First-principles data

At the r2SCAN level, BaTcO4Cl (No. 12) shows an electron mass (normal to the ab plane) of 3.7 m_e, an electron mass (along a) of 7.1 m_e and an electron mass (along b) of 9.6 m_e. According to r²SCAN+U+rVV10, MgV2Cl6 (No. 12) has an electron mass (along b) of 2.2 m_e, an electron mass (at 5° from a) of 4.4 m_e and an electron mass (at 5° from the normal to the ab plane) of 30 m_e. At the r2SCAN level, Cs2Au2Hg (No. 15) shows an electron mass (along b) of 0.57 m_e, an electron mass (at 8° from the normal to the bc plane) of 0.72 m_e and an electron mass (at 8° from c) of 0.81 m_e. According to r²SCAN+rVV10, C18H15NO5 (No. 9) has an electron mass (at 2° from c) of 9.1 m_e.